Relaxed structures from a DFT study of interstitial Li at the P core of the 30° Shockley partial in InP (F-43m)

They can include metastable forms and reference structures, such as a clean host or a free molecule. Learned potentials proposed many of the starting structures, and made any amorphous part.

The defect in the dipole's cell (In288LiP288, charge +1), relaxed in r2SCAN:
577
Lattice="22.3452 -20.4671 0.9988 21.172 20.4671 -0.9253 0 0 16.707" pbc="T T T"
P 13.005 9.794 -0.405
In 27.546 7.211 -0.256
P 27.508 9.771 -0.258
In 15.434 10.634 -0.274
In 29.901 10.629 -0.338
P 17.895 6.393 -0.227
P 25.14 6.371 -0.196
In 20.315 7.229 -0.192
P 20.283 9.783 -0.207
In 22.695 10.627 -0.203
P 15.466 13.194 -0.248
P 22.696 13.184 -0.162
In 17.889 14.043 -0.171
In 25.098 14.034 -0.197
In 25.217 3.815 -0.136
P 17.965 16.6 -0.076
P 25.12 16.589 -0.11
In 20.386 17.47 -0.054
In 22.941 0.413 0.023
In 15.876 0.462 0.041
P 13.527 -0.441 0.15
P 18.29 -3.837 0.21
In 27.998 -2.979 0.235
P 30.53 -7.226 0.392
P 32.976 -3.74 0.368
In 13.594 -2.966 0.363
In 11.151 -6.596 0.523
In 32.95 -6.318 0.484
P 11.241 -4.041 0.479
P 8.72 -7.29 0.622
In 6.327 -2.999 0.751
In 35.416 -2.927 0.85
P 6.393 -0.438 0.882
In 4.055 0.473 1
P 42.965 -0.44 1.103
In 40.569 0.423 1.169
P 4.407 3.006 1.248
P 35.62 -0.395 1.28
In 6.855 3.841 1.309
P 6.921 6.395 1.423
In 35.926 3.882 1.517
P 9.979 -0.632 1.638
P 35.97 6.437 1.556
In 9.359 7.212 1.619
P 11.891 2.932 1.721
P 33.521 3.127 1.689
In 31.144 7.278 1.703
P 31.128 9.829 1.731
In 11.795 10.678 1.665
In 14.304 3.835 1.847
P 14.244 6.388 1.764
P 28.76 6.383 1.826
P 16.653 9.789 1.824
In 26.307 10.622 1.84
In 28.825 3.821 1.887
P 21.523 6.377 1.903
In 16.67 7.233 1.852
In 23.935 7.221 1.893
P 23.901 9.778 1.882
In 19.073 10.634 1.881
P 19.09 13.191 1.92
P 26.299 13.18 1.876
In 21.503 14.044 1.936
P 31.263 -0.454 1.978
P 19.184 2.978 1.954
P 26.425 2.968 1.956
In 21.599 3.823 1.969
P 21.563 16.602 2.032
In 23.97 17.47 2.007
P 24.174 -0.442 2.109
In 19.354 0.432 2.136
In 26.576 0.413 2.07
P 16.949 -0.422 2.189
In 12.242 0.431 2.161
P 19.531 -17.484 2.299
In 21.937 -16.62 2.252
P 22.008 -14.062 2.337
In 24.422 -13.21 2.343
In 22.003 -6.393 2.34
P 21.927 -3.838 2.262
In 17.121 -2.971 2.31
In 24.344 -2.992 2.269
In 33.508 0.659 2.332
In 17.203 -13.202 2.399
P 24.447 -10.652 2.373
P 17.207 -10.645 2.431
In 19.616 -9.799 2.377
In 26.867 -9.805 2.417
P 19.59 -7.241 2.362
P 26.857 -7.247 2.385
P 14.726 -3.849 2.438
P 29.232 -3.838 2.356
In 31.653 -2.951 2.393
In 14.757 -6.409 2.453
In 29.28 -6.394 2.46
In 9.953 -3.086 2.492
P 31.728 -10.681 2.562
In 12.372 -9.833 2.571
P 12.364 -7.276 2.619
P 34.163 -7.216 2.6
In 7.521 -6.44 2.726
In 36.598 -6.397 2.828
P 7.559 -3.887 2.775
In 7.816 0.438 2.816
P 36.659 -3.838 2.92
In 39.105 -3.008 3.019
P 2.976 -0.439 3.107
P 39.372 -0.459 3.239
In 0.585 0.436 3.165
In 36.98 0.372 3.35
P 8.135 2.934 3.378
P 37.099 2.958 3.57
In 10.59 3.736 3.749
P 10.584 6.315 3.73
In 34.774 7.259 3.663
In 32.378 3.982 3.805
P 32.344 6.512 3.794
In 13.001 7.22 3.835
P 13.005 9.791 3.773
In 29.92 10.65 3.832
In 27.554 7.231 3.916
P 27.521 9.789 3.918
In 15.431 10.641 3.903
P 15.454 13.202 3.929
P 15.526 2.975 3.971
P 30.034 2.965 3.963
In 17.956 3.822 4.028
In 25.218 3.82 4.037
P 17.887 6.377 3.952
P 25.149 6.377 3.978
In 20.308 7.223 3.987
P 20.285 9.781 3.97
In 22.698 10.632 3.974
P 22.712 13.192 4.013
In 17.879 14.043 4.011
In 25.118 14.05 3.979
In 30.122 0.385 4.106
P 22.814 2.97 4.064
P 17.944 16.6 4.115
P 25.192 16.612 4.062
In 20.363 17.464 4.13
P 27.73 -0.452 4.197
P 20.583 -0.437 4.209
In 15.664 0.434 4.241
In 22.979 0.42 4.189
P 23.132 -17.474 4.338
In 25.549 -16.61 4.344
In 20.729 -2.987 4.349
In 18.318 -16.633 4.397
P 25.629 -14.054 4.436
In 20.798 -13.212 4.43
P 23.21 -7.244 4.436
P 18.326 -3.842 4.386
P 25.563 -3.846 4.377
In 27.984 -2.994 4.419
P 13.222 -0.43 4.376
P 18.391 -14.069 4.474
In 28.053 -13.205 4.503
P 20.815 -10.651 4.464
P 28.092 -10.644 4.518
In 16.004 -9.806 4.527
In 23.23 -9.802 4.457
P 15.979 -7.251 4.52
In 18.384 -6.396 4.451
In 25.631 -6.401 4.462
P 32.99 -3.728 4.542
In 13.477 -2.976 4.493
P 13.605 -10.661 4.621
In 30.52 -9.792 4.63
P 30.534 -7.22 4.568
In 11.107 -6.365 4.675
In 32.954 -6.31 4.659
P 11.063 -3.772 4.686
P 8.729 -7.261 4.797
In 6.431 -2.997 4.912
In 35.457 -2.969 5.02
P 6.739 -0.44 5.006
In 4.291 0.431 5.141
In 33.594 0.651 5.13
P 42.884 -0.444 5.294
In 40.493 0.426 5.373
P 4.446 2.983 5.414
P 35.841 -0.471 5.484
In 6.881 3.821 5.465
P 6.934 6.382 5.585
In 35.953 3.888 5.676
P 35.979 6.439 5.738
In 9.363 7.213 5.787
In 11.795 10.679 5.84
P 11.84 2.891 5.927
P 33.565 3.102 5.861
P 14.229 6.364 5.946
In 31.137 7.29 5.9
P 31.126 9.836 5.911
In 14.273 3.802 6.034
In 28.813 3.826 6.029
P 28.754 6.388 5.999
In 16.658 7.22 6.027
P 16.648 9.78 5.997
In 26.305 10.616 6.014
P 19.19 2.977 6.127
P 26.416 2.968 6.13
In 21.603 3.822 6.144
P 21.525 6.376 6.078
In 23.937 7.218 6.066
P 23.899 9.774 6.058
In 19.07 10.627 6.055
P 19.093 13.186 6.092
P 26.294 13.172 6.058
In 21.505 14.044 6.106
P 31.469 -0.382 6.18
P 21.577 16.602 6.195
In 23.985 17.478 6.161
P 16.97 -0.435 6.282
P 24.148 -0.446 6.302
In 19.367 0.429 6.269
In 26.539 0.414 6.272
In 21.922 -16.617 6.431
P 19.514 -17.482 6.476
P 22.002 -14.059 6.514
In 24.415 -13.199 6.521
P 24.448 -10.642 6.548
P 19.584 -7.239 6.543
In 21.998 -6.395 6.521
P 14.716 -3.859 6.539
P 21.928 -3.84 6.451
P 29.259 -3.815 6.53
In 17.108 -2.984 6.457
In 24.342 -2.995 6.453
In 17.209 -13.195 6.574
P 17.206 -10.638 6.611
In 19.615 -9.796 6.557
In 26.87 -9.795 6.597
P 26.868 -7.236 6.562
In 14.76 -6.415 6.604
In 29.292 -6.377 6.636
In 31.682 -2.906 6.569
In 12.101 0.412 6.57
P 31.729 -10.682 6.736
In 12.372 -9.836 6.699
P 12.363 -7.283 6.69
P 34.161 -7.216 6.776
In 7.518 -6.454 6.904
In 9.923 -3.1 6.918
In 36.594 -6.4 7.018
P 7.529 -3.907 7.001
P 36.646 -3.843 7.128
In 39.084 -2.993 7.208
P 3.007 -0.428 7.194
In 7.681 0.451 7.239
In 0.609 0.436 7.281
P 39.311 -0.442 7.463
In 36.919 0.452 7.606
P 8.091 2.968 7.582
P 9.933 -0.63 7.75
P 37.1 3.008 7.762
In 34.762 7.268 7.837
In 10.558 3.754 7.941
P 10.575 6.329 7.908
P 13.006 9.793 7.948
In 32.364 3.896 7.952
P 32.352 6.452 7.959
In 12.996 7.223 8.011
In 29.901 10.633 8.008
P 15.555 2.979 8.143
P 29.997 2.998 8.127
P 17.894 6.39 8.126
In 27.546 7.211 8.096
P 20.282 9.782 8.147
P 27.509 9.77 8.095
In 15.434 10.634 8.079
In 22.695 10.627 8.15
P 15.466 13.194 8.105
In 30.178 0.45 8.21
P 22.81 2.966 8.244
In 17.97 3.84 8.197
In 25.217 3.815 8.217
P 25.14 6.371 8.157
In 20.314 7.228 8.161
P 22.695 13.184 8.191
In 17.889 14.043 8.182
In 25.096 14.034 8.152
P 25.134 16.59 8.243
P 27.783 -0.436 8.343
P 17.965 16.6 8.277
In 20.386 17.469 8.298
P 20.535 -0.433 8.393
In 15.863 0.45 8.386
In 22.942 0.414 8.377
P 23.14 -17.475 8.503
In 25.56 -16.613 8.501
In 20.708 -2.983 8.524
P 13.525 -0.476 8.495
In 18.33 -16.623 8.583
P 25.633 -14.057 8.6
In 20.801 -13.208 8.61
P 20.821 -10.649 8.639
In 23.235 -9.799 8.636
P 23.219 -7.241 8.611
In 18.368 -6.391 8.627
In 25.637 -6.394 8.637
P 18.298 -3.834 8.559
P 25.577 -3.838 8.554
In 13.551 -3.027 8.641
In 27.998 -2.98 8.589
P 18.395 -14.061 8.652
In 28.06 -13.219 8.668
P 28.093 -10.655 8.691
In 15.988 -9.802 8.702
P 15.958 -7.242 8.696
P 30.53 -7.226 8.745
P 32.975 -3.74 8.722
P 13.578 -10.639 8.792
In 30.518 -9.798 8.805
In 11.167 -6.577 8.817
In 32.95 -6.318 8.837
P 11.235 -4.06 8.843
P 8.732 -7.289 8.97
In 6.348 -3.004 9.097
In 35.416 -2.926 9.203
P 6.395 -0.442 9.233
In 4.059 0.471 9.351
P 42.965 -0.44 9.456
In 40.569 0.423 9.522
P 35.62 -0.394 9.635
P 4.408 3.004 9.601
In 6.857 3.838 9.659
P 6.922 6.393 9.775
In 35.926 3.882 9.873
P 35.969 6.437 9.912
P 9.977 -0.638 9.994
P 33.521 3.127 10.043
In 9.359 7.212 9.971
In 11.795 10.677 10.018
P 11.892 2.929 10.071
P 14.244 6.387 10.117
In 31.143 7.274 10.052
P 31.126 9.824 10.079
In 14.303 3.834 10.196
In 28.824 3.819 10.24
P 28.759 6.381 10.179
In 16.67 7.232 10.205
In 23.934 7.219 10.245
P 16.653 9.788 10.178
P 23.899 9.776 10.236
In 19.073 10.634 10.234
In 26.305 10.62 10.189
P 26.294 13.178 10.227
P 31.263 -0.454 10.332
P 19.182 2.977 10.307
P 26.424 2.966 10.31
In 21.597 3.822 10.321
P 21.522 6.376 10.257
P 19.09 13.191 10.274
In 21.503 14.044 10.289
In 26.575 0.412 10.424
P 21.565 16.602 10.383
In 23.971 17.47 10.353
P 16.947 -0.425 10.537
P 24.173 -0.443 10.463
In 12.243 0.424 10.49
In 19.351 0.43 10.486
In 21.937 -16.62 10.605
P 21.927 -3.839 10.618
In 17.112 -2.974 10.647
In 24.343 -2.993 10.625
P 19.531 -17.484 10.652
P 22.007 -14.062 10.689
In 17.202 -13.202 10.75
In 24.422 -13.21 10.695
P 24.447 -10.652 10.725
In 19.616 -9.799 10.728
P 19.59 -7.241 10.706
P 26.857 -7.247 10.738
In 22.003 -6.393 10.691
P 29.232 -3.838 10.71
In 31.653 -2.951 10.747
In 33.508 0.659 10.686
P 17.206 -10.645 10.775
In 26.867 -9.805 10.77
In 14.757 -6.408 10.792
In 29.28 -6.394 10.814
P 14.716 -3.852 10.752
In 9.956 -3.11 10.81
P 31.728 -10.682 10.915
In 12.372 -9.846 10.907
P 12.365 -7.29 10.931
P 34.163 -7.216 10.953
In 7.514 -6.441 11.055
P 7.563 -3.888 11.14
In 36.598 -6.397 11.181
In 7.82 0.436 11.163
P 36.659 -3.838 11.273
In 39.105 -3.008 11.372
P 2.976 -0.439 11.458
In 0.585 0.436 11.517
P 39.372 -0.459 11.592
In 36.98 0.372 11.704
P 8.135 2.933 11.732
P 37.099 2.958 11.925
In 34.773 7.261 12.018
In 10.589 3.734 12.097
P 10.584 6.314 12.082
P 32.343 6.514 12.147
P 13.005 9.79 12.126
In 32.378 3.982 12.159
In 13.001 7.219 12.187
In 29.912 10.631 12.176
P 15.525 2.976 12.324
P 30.034 2.966 12.316
P 17.887 6.376 12.305
P 25.146 6.374 12.331
In 20.307 7.223 12.34
In 27.55 7.225 12.268
P 20.284 9.78 12.323
P 27.513 9.782 12.27
In 15.431 10.64 12.256
In 22.697 10.631 12.328
P 15.455 13.202 12.283
In 25.116 14.049 12.331
P 22.812 2.968 12.417
In 17.956 3.821 12.38
In 25.216 3.817 12.39
P 22.711 13.191 12.367
In 17.879 14.043 12.364
P 25.184 16.612 12.415
In 22.976 0.417 12.542
In 30.122 0.385 12.46
P 17.943 16.6 12.467
In 20.362 17.465 12.481
P 27.73 -0.452 12.551
P 20.579 -0.439 12.561
In 15.668 0.436 12.585
P 23.132 -17.474 12.691
In 18.318 -16.633 12.75
In 25.55 -16.61 12.696
P 18.313 -3.845 12.732
P 25.563 -3.847 12.732
In 20.722 -2.989 12.701
P 13.219 -0.417 12.723
P 18.391 -14.068 12.826
P 25.629 -14.054 12.788
In 20.799 -13.213 12.783
P 20.816 -10.652 12.815
In 23.231 -9.802 12.81
P 23.21 -7.244 12.788
In 18.399 -6.399 12.799
In 25.631 -6.402 12.816
In 27.984 -2.994 12.773
In 13.491 -2.949 12.786
In 28.053 -13.205 12.854
P 28.092 -10.644 12.87
In 16.011 -9.819 12.876
P 15.993 -7.262 12.85
P 30.534 -7.221 12.921
In 11.067 -6.437 12.948
P 32.99 -3.728 12.896
P 13.603 -10.653 12.971
In 30.52 -9.792 12.983
In 32.954 -6.31 13.012
P 8.697 -7.278 13.142
P 11.054 -3.791 13.058
In 6.417 -2.99 13.259
In 35.457 -2.969 13.374
P 6.739 -0.436 13.357
In 4.288 0.432 13.493
In 33.594 0.652 13.484
P 42.884 -0.443 13.647
In 40.493 0.427 13.726
P 35.841 -0.471 13.837
P 4.445 2.984 13.767
In 6.88 3.825 13.815
P 6.933 6.384 13.938
In 35.953 3.891 14.03
P 35.979 6.443 14.093
In 9.363 7.212 14.14
P 33.565 3.104 14.215
In 11.795 10.679 14.193
P 11.84 2.896 14.28
P 14.229 6.365 14.299
In 31.139 7.291 14.254
P 31.123 9.844 14.264
In 14.276 3.805 14.387
In 28.814 3.828 14.383
P 21.524 6.373 14.432
P 28.756 6.39 14.352
In 16.658 7.221 14.38
In 23.936 7.216 14.42
P 16.648 9.78 14.351
P 23.898 9.773 14.412
In 19.07 10.628 14.409
In 26.304 10.614 14.369
P 19.093 13.186 14.445
P 26.292 13.171 14.411
P 31.47 -0.382 14.534
P 19.187 2.973 14.481
P 26.416 2.969 14.483
In 21.602 3.819 14.497
In 21.505 14.044 14.46
P 21.572 16.602 14.548
In 23.977 17.48 14.513
P 16.96 -0.437 14.637
In 19.364 0.425 14.622
In 26.539 0.414 14.625
P 24.147 -0.446 14.655
P 19.514 -17.482 14.83
In 21.922 -16.617 14.784
P 21.924 -3.841 14.803
In 17.124 -2.981 14.81
In 24.34 -2.995 14.806
P 22.002 -14.059 14.867
In 17.211 -13.198 14.928
In 24.415 -13.199 14.873
P 24.448 -10.642 14.902
In 19.619 -9.799 14.91
P 19.587 -7.241 14.896
P 26.868 -7.236 14.915
In 22.002 -6.395 14.875
P 14.694 -3.861 14.899
P 29.259 -3.814 14.883
In 31.683 -2.906 14.923
In 12.104 0.42 14.919
P 17.209 -10.641 14.964
In 26.87 -9.795 14.95
P 12.36 -7.265 15.042
In 14.83 -6.463 14.954
In 29.292 -6.376 14.99
Li 12.35 -4.753 15.032
P 31.729 -10.682 15.089
In 12.375 -9.856 15.055
P 34.161 -7.216 15.13
In 7.514 -6.456 15.26
In 9.856 -3.049 15.284
In 36.595 -6.4 15.371
P 7.497 -3.908 15.357
P 36.646 -3.843 15.481
P 3.007 -0.426 15.547
In 39.084 -2.993 15.561
In 0.608 0.437 15.634
In 7.665 0.465 15.591
P 39.312 -0.442 15.816
P 8.087 2.976 15.935
In 36.919 0.451 15.959
P 9.929 -0.599 16.106
P 37.1 3.008 16.114
In 34.761 7.274 16.192
In 10.557 3.755 16.297
In 32.365 3.899 16.306
P 10.575 6.329 16.262
P 32.352 6.457 16.314
In 12.997 7.224 16.365
P 15.558 2.987 16.497
P 29.998 3 16.481
In 30.178 0.452 16.564
P 22.809 2.966 16.598
In 17.974 3.844 16.552
P 20.532 -0.434 16.747
P 27.783 -0.435 16.696
P 23.139 -17.475 16.857
In 18.331 -16.623 16.936
In 25.559 -16.612 16.855
P 25.577 -3.838 16.906
In 20.705 -2.984 16.877
P 18.396 -14.061 17.007
P 25.633 -14.056 16.954
In 20.802 -13.209 16.964
In 28.06 -13.218 17.022
P 28.093 -10.654 17.045
P 20.822 -10.649 16.994
In 23.236 -9.799 16.99
P 23.218 -7.241 16.966
In 18.382 -6.395 16.984
In 25.638 -6.394 16.991
In 15.996 -9.814 17.061
P 15.972 -7.251 17.07
P 13.578 -10.626 17.155
In 30.518 -9.798 17.158
